Calculated properties

orthorhombic PbSiGe₂ (space group Pmm2), +4.5% [100]/[001] shear strain by PBEsol -> mean distance to the nearest neighbour 2.504 Å, shortest distance from Pb to its first shell of neighbours 2.639 Å, longest distance from Pb to its first shell of neighbours 2.700 Å
In₃Al₂GaSe₆, freestanding sheet, uniaxial Δa/a0 = +2.25% at fixed transverse dimensions, with a the shortest lattice vector by PBE -> mean distance to the nearest neighbour 2.580 Å, height between the outermost atoms 5.103 Å, shortest distance from Se to its first shell of neighbours 2.503 Å, longest distance from Se to its first shell of neighbours 2.672 Å
WMoS4, sheet by PBEsol -> mean distance to the nearest neighbour 2.394 Å, height between the outermost atoms 3.127 Å, lattice constant a 3.143 Å, lattice constant b 5.446 Å, mean distance from the S site to its 3 nearest neighbours 2.396 Å
trigonal NaLi₅Bi₂ (space group P3m1), at the lattice parameters of NaLi₅Sb₂ by PBEsol -> mean distance to the nearest neighbour 2.768 Å, mean distance from the Bi site to its 11 nearest neighbours 2.954 Å
trigonal In₂PSb (space group P3m1), at the lattice parameters of In₂AsSb by r2SCAN -> mean distance to the nearest neighbour 2.682 Å, mean distance from the P site to its 4 nearest neighbours 2.672 Å
hexagonal GeSb₂Te₄ (space group R-3m), at the lattice parameters of SnSb₂Te₄ by rev-vdW-DF2 -> mean distance to the nearest neighbour 3.037 Å, mean distance from the Ge site to its 6 nearest neighbours 3.034 Å
Li2BiNbO6 (space group R3), on the lattice of Li2TaNbO6 by PBEsol -> mean distance to the nearest neighbour 1.986 Å, mean distance from the Bi site to its 6 nearest neighbours 2.122 Å
tetragonal MgTi₁₁Si₈ (space group P4/m), +1.6% (001) biaxial strain, out-of-plane dimension fixed by PBE -> mean distance to the nearest neighbour 2.542 Å, shortest distance from Si to its first shell of neighbours 2.403 Å, longest distance from Si to its first shell of neighbours 2.738 Å
B3 AlSb, +3% (111) biaxial strain, out-of-plane dimension fixed by PBEsol -> mean distance to the nearest neighbour 2.700 Å, shortest distance from Sb to its first shell of neighbours 2.700 Å, longest distance from Sb to its first shell of neighbours 2.733 Å
tetragonal Cd₂TeSe (space group P-4m2), -4.5% (001) biaxial strain, out-of-plane dimension fixed by PBE -> mean distance to the nearest neighbour 2.654 Å, shortest distance from Te to its first shell of neighbours 2.750 Å, longest distance from Te to its first shell of neighbours 2.750 Å
rhombohedral MgCd₃Hg₃Te₇ (space group R3m), +2% (0001) biaxial strain, out-of-plane dimension fixed by PBEsol -> mean distance to the nearest neighbour 2.843 Å, shortest distance from Hg to its first shell of neighbours 2.849 Å, longest distance from Hg to its first shell of neighbours 2.860 Å
HfTiSn2S8 (space group C2/m), +3% shear strain between [100] and [010] by r2SCAN -> mean distance to the nearest neighbour 2.495 Å, shortest distance from Hf to its first shell of neighbours 2.530 Å, longest distance from Hf to its first shell of neighbours 2.582 Å